When holes in the valence band of triclinic bismuth orthotantalate is calculated with r2SCAN+SOC, the peak thermoelectric power factor per relaxation time at 300 K is 7.2 ×10¹⁰ W/(m K² s), the peak thermoelectric power factor per relaxation time at 600 K is 12 ×10¹⁰ W/(m K² s) and the peak thermoelectric power factor per relaxation time at 900 K is 16 ×10¹⁰ W/(m K² s).
We ran r2SCAN+SOC on negative charge carriers (e⁻) in orthorhombic Ba3SrSi2 (Pmc2_1) (remark: The undoped crystal's own electrons and holes change the coefficient by 10 μV/K or more up to 10¹⁸ per cm³ at 600 K and up to 10¹⁹ at 900 K, and the second set's often at heavier doping and lower temperature too. Those values hang on the gap, and on giving electrons and holes the same relaxation time. r2SCAN usually makes a gap too narrow. HSE06 gives these bands a gap of 0.60 eV) and found that its maximum power factor divided by relaxation time at 300 K with a Seebeck coefficient magnitude of at least 100 μV/K is 3.0 ×10¹⁰ W/(m K² s) and its maximum power factor divided by relaxation time at 600 K with a Seebeck coefficient magnitude of at least 100 μV/K is 9.6 ×10¹⁰ W/(m K² s).
When holes in the valence band of rhombohedral Ag3BiS3 (R3c) is calculated with r2SCAN+SOC (remark: The undoped crystal's own electrons and holes change the coefficient by 10 μV/K or more up to 10¹⁸ per cm³ at 900 K, and the second set's often at heavier doping and lower temperature too. Those values hang on the gap, and on giving electrons and holes the same relaxation time. r2SCAN usually makes a gap too narrow. HSE06 gives these bands a gap of 1.28 eV), the peak thermoelectric power factor per relaxation time at 300 K is 3.0 ×10¹⁰ W/(m K² s), the peak thermoelectric power factor per relaxation time at 600 K is 8.3 ×10¹⁰ W/(m K² s) and the peak thermoelectric power factor per relaxation time at 900 K is 14 ×10¹⁰ W/(m K² s).
We ran HSE06+SOC on negative charge carriers (e⁻) in trigonal BaCa(SO4)2 (P-3m1) and found that its peak thermoelectric power factor per relaxation time at 300 K is 3.3 ×10¹⁰ W/(m K² s), its peak thermoelectric power factor per relaxation time at 600 K is 9.2 ×10¹⁰ W/(m K² s) and its peak thermoelectric power factor per relaxation time at 900 K is 16 ×10¹⁰ W/(m K² s).
We ran HSE06+SOC on holes in the valence band of monoclinic Bi4SeS5 (C2/m) and found that its peak thermoelectric power factor per relaxation time at 300 K is 22 ×10¹⁰ W/(m K² s), its peak thermoelectric power factor per relaxation time at 600 K is 47 ×10¹⁰ W/(m K² s) and its peak thermoelectric power factor per relaxation time at 900 K is 58 ×10¹⁰ W/(m K² s).
When negative charge carriers (e⁻) in rhombohedral lanthanum oxide fluoride (R-3m) is calculated with r2SCAN+SOC, the peak thermoelectric power factor per relaxation time at 300 K is 16 ×10¹⁰ W/(m K² s), the peak thermoelectric power factor per relaxation time at 600 K is 25 ×10¹⁰ W/(m K² s) and the peak thermoelectric power factor per relaxation time at 900 K is 29 ×10¹⁰ W/(m K² s).
We ran r2SCAN+SOC on negative charge carriers (e⁻) in monoclinic NaZnZr2F11 (C2/m) (remark: The electrons are so heavy that they may hop rather than move in bands, which the calculation assumes) and found that its peak thermoelectric power factor per relaxation time at 300 K is 17 ×10¹⁰ W/(m K² s), its peak thermoelectric power factor per relaxation time at 600 K is 16 ×10¹⁰ W/(m K² s) and its peak thermoelectric power factor per relaxation time at 900 K is 13 ×10¹⁰ W/(m K² s).
When holes in the valence band of monoclinic CsNa2Cl3·2H2O (C2/c) is calculated with r2SCAN+SOC, the peak thermoelectric power factor per relaxation time at 300 K is 19 ×10¹⁰ W/(m K² s), the peak thermoelectric power factor per relaxation time at 600 K is 17 ×10¹⁰ W/(m K² s) and the peak thermoelectric power factor per relaxation time at 900 K is 14 ×10¹⁰ W/(m K² s).